Computed values

crystal  space group  theory  remark  result  expt.
BiAgBa2  Fm-3m, no. 225  r2SCAN+rVV10  -  V/N 36.4 Å3/atom  -
magnesium fluoride  Pnma, no. 62  r2SCAN+rVV10  -  formation energy from the elements -3.78 eV per atom  MgF2 (P42/mnm): formation enthalpy = -1120 kJ/mol (298 K)
Ca7Ag24LiF48  Cmm2, no. 35  DFT (r2SCAN)  the magnetic order is undecided  highest magnetic moment on any atom 0.46 Bohr magnetons; saturation magnetization 0.01 T; FM stabilisation energy against the most favourable competing order -4 meV per magnetic atom  -
IrRe  Pmma, no. 51  DFT (r2SCAN)  -  volumetric mass density 22.00 g/cm³; formation energy ΔE_cp relative to the most competing phases -70 meV/atom; cohesive energy of the solid 7.56 eV per atom; electronic density of states at the Fermi level N(E_F) 0.45 per eV per atom  -